First-principles data

When neutral V_W in WMoC (tungsten molybdenum carbide) in P3m1 (27-atom cell) is calculated with DFT-PBEsol, the density of states within about 0.4 eV of the Fermi energy is 0.448 states/eV per atom.